GeSi7 (space group C2/m), Ge_Si× defect (site 1 of 7), supercell of 32 atoms, under germanium-rich conditions by optB88-vdW (remark: doubtful: it includes the strain energy of another functional's geometry) => E_form 0.14 eV
Al2Au2Th (space group P4/nmm), V_Au× defect (4-fold site), 30-atom cell, chemical potentials of the pure elements by PET-OMat-S (machine-learned potential) => E_form 1.93 eV
Ti3ZrSi8 (space group Amm2), V_Ti× defect (site 2 of 2), 36-atom cell, chemical potentials of the pure elements by AM05 (remark: doubtful: it includes the strain energy of another functional's geometry) => E_form 3.32 eV
Al7Ga (space group Cmmm), Ga_Al× defect (next to 12 Al), supercell of 32 atoms, under gallium-rich conditions by GGA-PBE (remark: doubtful: it includes the strain energy of another functional's geometry) => E_form 0.18 eV
AlGa5As4Sb2 (space group P1), V_As× defect (site 2 of 4), 24-atom cell, chemical potentials of the pure elements by PET-OMat-S (machine-learned potential) => E_form 2.41 eV
ZnIn6GeN8 (space group P3m1), neutral N vacancy (site 4 of 4), 32-atom cell, from the pure elements by SevenNet-0 (machine-learned potential) => E_form 1.41 eV
Al10MoW (space group P312), V_Al× defect (site 4 of 5), 36-atom cell, chemical potentials of the pure elements by GGA-PBEsol => E_form 2.04 eV
ZrBi2PbO6 (space group R3), V_Bi× defect (site 2 of 2), 30-atom cell, chemical potentials of the pure elements by LDA => E_form 3.34 eV
Cd4KP3 (space group R-3m), V_K× defect, in-plane strain: -3% biaxial, plane: (0001), cell size: 32 atoms, μi = μi(pure element) by PET-OMat-S+D3(BJ) (machine-learned potential) => E_form 2.13 eV
MnSiO4 (space group Cmmm), neutral Si vacancy, 36-atom cell, from the pure elements by r²SCAN (remark: doubtful: it includes the strain energy of another functional's geometry) => E_form 14.09 eV
fcc Ir (space group Fm-3m), neutral Ir vacancy, 27-atom cell, from the pure elements by GFN1-xTB (tight binding) => E_form -0.49 eV [experimental value: Ir (Fm-3m): vacancy formation energy 1.97 eV]
PbMgO2 (space group P4mm), V_Pb× defect, 32-atom cell, chemical potentials of the pure elements by r2SCAN+D3(BJ) (remark: doubtful: it includes the strain energy of another functional's geometry) => E_form 3.34 eV
NbTaSc2O8 (space group P2), V_O× defect (site 3 of 4), 24-atom cell, chemical potentials of the pure elements by MACE-MPA-0+D3(BJ) (machine-learned potential) => E_form 6.54 eV
GeSi4C5 (space group P3m1), Ge_Si× defect (site 4 of 4), 40-atom cell, chemical potentials of the pure elements by GGA-PBEsol => E_form 1.28 eV
Ta2NbRu3 (space group P4/mmm), neutral Ta-on-Nb antisite, 24-atom cell, from the pure elements by PET-OMat-S (machine-learned potential) => E_form -0.10 eV
w-boron nitride (space group P63mc), O_i× defect, supercell of 36 atoms, under boron-rich conditions by GGA-PBE (remark: doubtful: it includes the strain energy of another functional's geometry) => E_form 7.00 eV
cubic aluminum arsenide, V_As× defect, supercell of 32 atoms, under arsenic-rich conditions by revPBE+D3(BJ) (remark: doubtful: it includes the strain energy of another functional's geometry) => E_form 4.62 eV
Ga2InAs3 (space group Cm), V_As× defect (next to 2 Ga and 2 In), 30-atom cell, chemical potentials of the pure elements by SCAN (remark: doubtful: it includes the strain energy of another functional's geometry) => E_form 3.01 eV
ZnMg2O3 (space group Immm), Zn_Mg× defect, in-plane biaxial strain of +1.5%, (001) orientation (pseudocubic {110}), 30-atom simulation cell, elemental phases as reference by GGA-PBEsol => E_form 2.87 eV
lithium antimonide (Li3Sb) (space group Pm-3m), V_Li× defect (site 1 of 2), supercell of 32 atoms, under lithium-rich conditions by revTPSS (remark: doubtful: it includes the strain energy of another functional's geometry) => E_form 1.26 eV
Si11C (space group Cm), O_i× defect, supercell of 36 atoms, under silicon-rich conditions by GGA-PBEsol => E_form -2.90 eV
CdMgSe2 (space group P3m1), H_i× defect, 36-atom cell, chemical potentials of the pure elements by GGA-PBE => E_form 1.91 eV
2H-molybdenum ditelluride (space group P63/mmc), V_Te× defect, biaxially strained by -2% in the (0001) plane, supercell of 24 atoms, tellurium-rich by rev-vdW-DF2 => E_form 2.55 eV
Ge3Si3N8 (space group Pm), neutral Si vacancy (site 2 of 3), 28-atom cell, from the pure elements by PET-OMat-S+D3(BJ) (machine-learned potential) => E_form 11.23 eV
zinc-blende indium antimonide, V_Sb× defect, supercell of 32 atoms, under indium-rich conditions by GGA-PBE => E_form 2.16 eV
CaSr3Si8 (space group R32), V_Si× defect (site 1 of 2), 24-atom cell, chemical potentials of the pure elements by BLYP (remark: doubtful: it includes the strain energy of another functional's geometry) => E_form 0.58 eV
AlGaPAs (space group Pmm2), V_P× defect (site 3 of 3), 24-atom cell, chemical potentials of the pure elements by LDA (remark: doubtful: it includes the strain energy of another functional's geometry) => E_form 3.64 eV
Zr2HfCN2 (space group P-3m1), V_Zr× defect, 24-atom cell, chemical potentials of the pure elements by vdW-DF-C09 (remark: doubtful: it includes the strain energy of another functional's geometry) => E_form 5.44 eV
cubic Laves phase Cu2Mg, V_Mg× defect, supercell of 24 atoms, under copper-rich conditions by AM05 (remark: doubtful: it includes the strain energy of another functional's geometry) => E_form 1.96 eV
GeSi2N4 (space group P21/m), V_Si× defect (site 1 of 2), 28-atom cell, chemical potentials of the pure elements by optB88-vdW (remark: doubtful: it includes the strain energy of another functional's geometry) => E_form 11.04 eV
In4GaAlAs6 (space group P1), neutral Al interstitial, 24-atom cell, from the pure elements by GGA-PBE (remark: doubtful: it includes the strain energy of another functional's geometry) => E_form 2.40 eV
nickeline (nickel arsenide), V_Ni× defect, supercell of 32 atoms, under nickel-rich conditions by LDA => E_form 0.85 eV